{"formula": "Ba3Bi2(PO4)4", "sg": "C2/c", "xc": "DFT-r2SCAN", "P 3p orbital occupancy per atom": 1.0, "VBM-referenced center of mass of the occupied P 3p partial DOS [eV]": -4.68, "O 2p orbital occupancy per atom": 5.1, "VBM-referenced center of mass of the occupied O 2p partial DOS [eV]": -2.51}